Computed values

* SiMe3(OMe) adsorbed on bare α-Al2O3(0001), coverage 0.73 per nm², reacted: split into SiC3H9O (on Al and O) and CH3 (on Al), 1 Si-C bond opened: r2SCAN+rVV10 (remark: not checked against measurements; other products may be lower) reactive adsorption energy from the gas (negative if exothermic) -2.09 eV
* HBr/Ru(0001), clean surface, coverage 0.99 per nm², reacted: split into Br (on Ru) and H (on Ru), 1 Br-H bond opened: RPBE (remark: the same calculation in r2SCAN+rVV10 missed its lab check; other products may be lower) reactive adsorption energy from the gas (negative if exothermic) -2.03 eV
* α-cristobalite SiO2(101) (4.9 single silanols per nm²) with adsorbed CH2, coverage 0.61 per nm², reacted: CH3 (with H from the surface, on O): rev-vdW-DF2//r2SCAN+rVV10 (remark: the same calculation in r2SCAN+rVV10 missed its lab check; other products may be lower) reactive adsorption energy from the gas (negative if exothermic) -4.01 eV
* MoO2Cl2/Si(111):H, with each top-layer Si bonded to a single H, coverage 0.87 per nm², reacted: split into MoOCl2 (on H and Si) and O (on Si), 1 Mo-O bond opened: RPBE-D3//r2SCAN+rVV10 (remark: not checked against measurements; other products may be lower) reactive adsorption energy from the gas (negative if exothermic) 0.05 eV